Computed values

ωB97X-D3(BJ) run on gas-phase proton-transfer reaction Ta(CH₃)₃Cl₂ + CH₃SH → Ta(CH₃S)(CH₃)₃Cl + HCl finished: entropy of reaction at 298 K and 1 bar = -14.7 J/(mol K), ZPE correction to ΔH_rxn = -3.4 kJ mol⁻¹
ωB97X-D3(BJ) run on gas-phase proton-transfer reaction SiHF₂N(CH₃)₂ + HF → SiF₃N(CH₃)₂ + H₂ finished: entropy of reaction at 298 K and 1 bar = -34.6 J/(mol K), ZPE correction to ΔH_rxn = -12.5 kJ mol⁻¹
ωB97X-D3(BJ) run on gas-phase proton-transfer reaction Si(OCH₃)₃(OH) + H₂O → Si(OCH₃)₂(OH)₂ + CH₃OH finished: entropy of reaction at 298 K and 1 bar = 13.3 J/(mol K), ZPE correction to ΔH_rxn = 4.3 kJ mol⁻¹
ωB97X-D3(BJ) run on vapor-phase conversion of HfCl₄ and In(CH₃)₃ into Hf(CH₃)Cl₃ and In(CH₃)₂Cl by exchange of ligands finished: entropy of reaction at 298 K and 1 bar = 8.3 J/(mol K), ZPE correction to ΔH_rxn = -0.3 kJ mol⁻¹
ωB97X-D3(BJ) run on gas-phase insertion Al(CH3CH(CH3)O)(CH3)2 + GeH2 → Al(CH3CH(CH3)O)(GeH2CH3)(CH3) finished: entropy of reaction at 298 K and 1 bar = -172.8 J/(mol K), ZPE correction to ΔH_rxn = 17.6 kJ mol⁻¹
ωB97X-D3(BJ) run on the gas-phase protolysis TaFI4 + HF → TaF2I3 + HI finished: entropy of reaction at 298 K and 1 bar = 4.4 J/(mol K), ZPE correction to ΔH_rxn = -6.1 kJ mol⁻¹
ωB97X-D3(BJ) run on homogeneous gas-phase silylation step RhCl(PF₃)₂ + SiHCl₃ → Rh(SiCl₃)(PF₃)₂ + HCl (remark: an atom bridges the metal and another atom in the product) finished: entropy of reaction at 298 K and 1 bar = -22.6 J/(mol K), ZPE correction to ΔH_rxn = -7.8 kJ mol⁻¹
ωB97X-D3(BJ) run on the gas-phase ligand exchange Ru(CH3)Cp(CO)2 + Al(CH3)3 → Ru(CH3)2(CO)2 + Al(CH3)2Cp finished: entropy of reaction at 298 K and 1 bar = 30.7 J/(mol K), ZPE correction to ΔH_rxn = -3.2 kJ mol⁻¹
ωB97X-D3(BJ) run on gas-phase reaction MoOF4 + SiH(NH2)3 → MoH(OSi(NH2)3)F4, second reactant: a molecular model of a hydride on nitride; surface modeled: silicon nitride (remark: the new group bends back onto the metal, which a surface may not allow) finished: entropy of reaction at 298 K and 1 bar = -191.2 J/(mol K), ZPE correction to ΔH_rxn = 12.5 kJ mol⁻¹
ωB97X-D3(BJ) run on homogeneous gas reaction TaI₅ + GeH₂ → Ta(GeH₂I)I₄ (bond insertion) (remark: the bond is only partly broken in the product) finished: entropy of reaction at 298 K and 1 bar = -163.5 J/(mol K), ZPE correction to ΔH_rxn = 14.5 kJ mol⁻¹
ωB97X-D3(BJ) run on vapor-phase conversion of ZrCl₄ and BBr₃ into ZrBrCl₃ and BBr₂Cl by exchange of ligands finished: entropy of reaction at 298 K and 1 bar = 18.3 J/(mol K), ZPE correction to ΔH_rxn = 0.6 kJ mol⁻¹
ωB97X-D3(BJ) run on gas-phase reaction HfCpCl3 + SiCl(OSiH3)3 → HfCl4 + Si(OSiH3)3(cyclo[CHCHCHCHCH]), second reactant: a molecular model of a chloride; surface modeled: silica finished: entropy of reaction at 298 K and 1 bar = -25.3 J/(mol K)
ωB97X-D3(BJ) run on bimolecular gas-phase abstraction step OH + Si(OCH₃)₄ → H₂O + Si(OCH₂)(OCH₃)₃ finished: entropy of reaction at 298 K and 1 bar = 20.9 J/(mol K), ZPE correction to ΔH_rxn = -4.2 kJ mol⁻¹
ωB97X-D3(BJ) run on gas-phase silylation Rh(MeCp)(chd) + SiH4 → Rh(SiH3)(chd) + MeCpH, MeCpH: 1-methylcyclopentadiene, chd: 1,3-cyclohexadiene finished: entropy of reaction at 298 K and 1 bar = 66.1 J/(mol K), ZPE correction to ΔH_rxn = 3.0 kJ mol⁻¹
ωB97X-D3(BJ) run on gas-phase protolysis Ir(Me-amd)(CO)₂ + CH₃OH → Ir(CH₃O)(CO)₂ + HMe-amd, HMe-amd: N,N'-dimethylacetamidine, Me-amd: N,N'-dimethylacetamidinate finished: entropy of reaction at 298 K and 1 bar = 25.3 J/(mol K), ZPE correction to ΔH_rxn = 2.1 kJ mol⁻¹
ωB97X-D3(BJ) run on homogeneous gas-phase silylation step Mo(CH₂CHCH₂)₄ + Si₂H₆ → Mo(CH₂CHCH₂)₃(SiH₃) + SiH₃CH₂CHCH₂ finished: entropy of reaction at 298 K and 1 bar = 63.2 J/(mol K), ZPE correction to ΔH_rxn = -7.1 kJ mol⁻¹
ωB97X-D3(BJ) run on vapor-phase oxidative addition (OA) step Ir(CH₂CHCH₂)(CO)₂ + H₂O → IrH(CH₂CHCH₂)(OH)(CO)₂ finished: entropy of reaction at 298 K and 1 bar = -156.2 J/(mol K), ZPE correction to ΔH_rxn = 7.0 kJ mol⁻¹
ωB97X-D3(BJ) run on gas-phase ligand exchange via proton transfer WBr₅ + (CH₃)₃CNH₂ → W((CH₃)₃CNH)Br₄ + HBr finished: entropy of reaction at 298 K and 1 bar = -25.7 J/(mol K), ZPE correction to ΔH_rxn = -13.1 kJ mol⁻¹
ωB97X-D3(BJ) run on the gas-phase protolysis RuCl3F + HF → RuCl2F2 + HCl (remark: a ground state's spin is unsure) finished: entropy of reaction at 298 K and 1 bar = 13.5 J/(mol K), ZPE correction to ΔH_rxn = -4.0 kJ mol⁻¹
ωB97X-D3(BJ) run on vapor-phase conversion of AlH₂(C₂H₅) and SiH₄ into AlH₃ and SiH₃CH₂CH₃ by exchange of ligands finished: entropy of reaction at 298 K and 1 bar = -3.9 J/(mol K), ZPE correction to ΔH_rxn = 0.3 kJ mol⁻¹
ωB97X-D3(BJ) run on gas-phase reaction MoCp2 + B(OH)(OSiH3)2 → MoH(OB(OSiH3)2)Cp2, second reactant: a molecular model of boron's hydroxyl; surface modeled: silica finished: entropy of reaction at 298 K and 1 bar = -208.3 J/(mol K), ZPE correction to ΔH_rxn = 6.7 kJ mol⁻¹
ωB97X-D3(BJ) run on the gas-phase silylation VCl4 + Si2Cl6 → V(SiCl3)Cl3 + SiCl4 finished: entropy of reaction at 298 K and 1 bar = 3.7 J/(mol K), ZPE correction to ΔH_rxn = -0.5 kJ mol⁻¹
ωB97X-D3(BJ) run on gas-phase proton-transfer reaction VCl₄ + H₂O₂ → V(OOH)Cl₃ + HCl finished: entropy of reaction at 298 K and 1 bar = -7.9 J/(mol K), ZPE correction to ΔH_rxn = -7.4 kJ mol⁻¹
ωB97X-D3(BJ) run on gas-phase proton-transfer reaction Si(OCH₃)₄ + N₂H₄ → Si(NHNH₂)(OCH₃)₃ + CH₃OH finished: entropy of reaction at 298 K and 1 bar = 14.4 J/(mol K), ZPE correction to ΔH_rxn = -2.8 kJ mol⁻¹